| Formula | Space group | Case | Theory | Result |
|---|---|---|---|---|
| ordered Mg<sub>0.75</sub>Zn<sub>0.25</sub>O | P3m1 | +3% biaxial strain in the (11-20) plane, other dimensions held | PBEsol | hole mass (harmonic mean over directions) 0.994 m_e; energy relative to the unstrained cell 16.52 meV/atom; mean in-plane stress, positive in tension 7.283 GPa |
| scandium thiophosphate (ScPS<sub>4</sub>) | I-4 | - | LDA | hole mass (harmonic mean over directions) 0.805 m_e |